monoclinic Ca2Si2As3Br3 (Cm) by PBEsol → lattice constant a 18.77 Å, lattice constant b 4.077 Å, lattice constant c 7.085 Å, density 3.720 g/cm³, mean distance to the nearest neighbour 2.549 Å, β of the conventional cell 98.51 °
rhombohedral KLuF4 (R-3m) by PET-MAD-S 1.6 (machine-learned potential) → elastic constant C44 31.44 GPa, Poisson's ratio (Hill average) 0.280, longitudinal speed of sound in a polycrystal 4.372 km/s, transverse speed of sound in a polycrystal 2.419 km/s, elastic Debye temperature 323.4 K
orthorhombic Si2CN4 (Aea2), neutral nitrogen-on-carbon antisite defect, 28-atom simulation cell by HSE06@PBE (remark: doubtful) → calculated widest gap near the Fermi level 2.362 eV
(100)-oriented tetragonal CrNbO4 surface (I-4m2), 5.8 Å thick film by PBEsol → density of states within about 0.2 eV of the Fermi level 0.243 states/eV per atom, spin polarisation near the Fermi level 77.02 %, largest spin moment on one atom 2.686 μB
Sb4S3SeTe2 (Pm), sheet, 2 layers by PBE+D3(BJ) → mean distance to the nearest neighbour 2.780 Å, height between the outermost atoms 16.50 Å, mean spacing of the layers 9.520 Å
orthorhombic Ga2S2Se (Imm2) by HSE06@PBE → calculated smallest direct gap 1.516 eV
monoclinic Mo3S5Se (Cm), chlorine replacing sulfur (site 3 of 5), 20% Cl doping by r2SCAN (remark: doubtful) → net spin moment of the cell 0.485 μB, largest spin moment on one atom 0.458 μB
hexagonal Li2AgP (P6_3/mmc), cadmium replacing lithium, 25% Cd doping by r2SCAN → density of states within about 0.4 eV of the Fermi level 0.186 states/eV per atom
orthorhombic Ta2WMoP4 (Amm2), neutral phosphorus vacancy (next to 1 Mo, 4 Ta and 1 W), 24-atom simulation cell by r2SCAN → mean outward shift of the defect site's first shell of neighbours 0.011 Å, largest shift of a host atom 0.069 Å
(001)-oriented tetragonal Ti2NbN3 surface (I4/mmm), 19.4 Å thick film by PBE → mean distance to the nearest neighbour 2.102 Å, distance between the film's outermost nuclei 17.40 Å, shortest distance between two atoms 2.040 Å
cubic Fe3Al (Fm-3m), tin replacing aluminum, 12.5% Sn doping by PBEsol → density of states within about 0.4 eV of the Fermi level 0.957 states/eV per atom, spin polarisation near the Fermi level -25.99 %, net spin moment of the cell 46.34 μB, largest spin moment on one atom 2.401 μB
AlFe3Co (Cm) by MACE-MPA-0 (machine-learned potential) → volume 12.0 Å³/atom